First-principles data

- MnPt<sub>3</sub>O<sub>8</sub> (R-3m), 2D sheet, 2 ML: rVV10 (remark: not the ground state) ionization potential (IP) 7.31 eV
- (100) Ga<sub>3</sub>Al<sub>2</sub>N<sub>2</sub>P<sub>3</sub> surface (I-4m2), film 5.4 angstroms in thickness: r²SCAN+D3(BJ) ionization potential (IP) 4.75 eV
- (010) CdHgZn<sub>2</sub>Te<sub>4</sub> surface (Cm), film 4.4 angstroms in thickness: PBEsol+D3(BJ) ionization potential (IP) 5.59 eV
- Ba2Y2O5 (C2/m), (010) surface, 6.4 Å film: DFT-LDA ionization potential (IP) 3.37 eV
- (100) BaAgInP<sub>2</sub> surface (C2/m), film 12.9 angstroms in thickness: vdW-DF-C09 ionization potential (IP) 3.47 eV
- Sb<sub>4</sub>S<sub>3</sub>Te<sub>3</sub> (P2/m), 2D sheet, 1 monolayer: rMS-RPBEl ionization potential (IP) 4.82 eV
- (001) monoclinic AlNbO<sub>4</sub> surface, film 6.2 angstroms in thickness: HSE06@PBE ionization potential (IP) 8.09 eV
- BaBePH (P3m1), (11-20) surface, 17.9 Å film: r²SCAN+D4 ionization potential (IP) 3.78 eV
- K4HgP2 (R-3m), (11-20) surface, 11.2 Å film: PBE0@PBE ionization potential (IP) 3.52 eV
- (100) InAl<sub>2</sub>As<sub>3</sub> surface (Pmn2<sub>1</sub>), film 4.1 angstroms in thickness: GGA-PBEsol ionization potential (IP) 5.51 eV
- (100) In<sub>2</sub>GaPSb<sub>2</sub> surface (I-4m2), film 4.4 angstroms in thickness: r²SCAN ionization potential (IP) 4.89 eV
- HgBr2 (P-3m1), sheet, 1 layer: mBEEF ionization potential (IP) 7.54 eV
- (100) CuBiSF<sub>2</sub> surface (Cmcm), film 7.7 angstroms in thickness: HSE ionization potential (IP) 6.47 eV
- (11-20) LaPbSbO<sub>6</sub> surface (P312), film 10.9 angstroms in thickness: r²SCAN ionization potential (IP) 7.09 eV
- (100) SrCaTi<sub>2</sub>O<sub>6</sub> surface (I-42m), film 8.1 angstroms in thickness: r²SCAN ionization potential (IP) 6.41 eV
- (100) Cu<sub>2</sub>SiSeTe<sub>2</sub> surface (Cmc2<sub>1</sub>), film 12.2 angstroms in thickness: GGA-PBEsol ionization potential (IP) 4.53 eV
- Rb2CdSbH (P21/m), (010) surface, 7.1 Å film: r²SCAN ionization potential (IP) 2.91 eV
- (100) Cs<sub>2</sub>UO<sub>4</sub> surface (I4/mmm), film 4.4 angstroms in thickness: HSE ionization potential (IP) 4.51 eV
- (010) Mn<sub>2</sub>HfWO<sub>8</sub> surface (Cmmm), film 7.0 angstroms in thickness: GGA-PBEsol (remark: not the ground state) ionization potential (IP) 6.16 eV
- (110) Al<sub>2</sub>CO surface (I-42d), film 4.7 angstroms in thickness: GAM ionization potential (IP) 4.80 eV
- Sb<sub>2</sub>STe<sub>2</sub> (P2/m), 2D sheet, 1 monolayer: HSE06+D3 ionization potential (IP) 5.37 eV
- (010) MoBiO<sub>4</sub> surface (Pnc2), film 5.4 angstroms in thickness: HSE (remark: doubtful: this k-mesh is coarse for a metal) ionization potential (IP) 5.07 eV
- KTlSe3 (Cmc21), (110) surface, 12.0 Å film: HISS+SOC ionization potential (IP) 5.35 eV
- (101) Lu<sub>2</sub>MoO<sub>6</sub> surface (I-42m), film 11.6 angstroms in thickness: HISS ionization potential (IP) 8.14 eV
- (001) LiBeN surface (P2<sub>1</sub>/c), film 11.8 angstroms in thickness: HISS ionization potential (IP) 6.05 eV
- (010) Sc<sub>2</sub>AlNbO<sub>7</sub> surface (Cm), film 4.4 angstroms in thickness: HSEsol ionization potential (IP) 6.60 eV
- (010) PbCd<sub>2</sub>ZnSe<sub>4</sub> surface (Cm), film 10.6 angstroms in thickness: DFT-LDA ionization potential (IP) 5.22 eV
- InGa3Se3S, neutral S vacancy in a sheet, 48-atom cell: r²SCAN (remark: doubtful) ionization potential (IP) 5.70 eV
- (101) KTlSe<sub>2</sub> surface (I4/mcm), film 13.2 angstroms in thickness: r²SCAN+D3(BJ)-ATM ionization potential (IP) 5.15 eV
- PbCdI4 (C2/m), 2D sheet, 1-layer: DFT-LDA ionization potential (IP) 6.37 eV
- (110) Fe<sub>2</sub>HfF<sub>8</sub> surface (I-42m), film 3.5 angstroms in thickness: r²SCAN+rVV10 (remark: doubtful: the cell isn't fully relaxed) ionization potential (IP) 6.48 eV
- (11-20) BeZnS<sub>2</sub> surface (Cm), film 5.4 angstroms in thickness: MS1 ionization potential (IP) 6.43 eV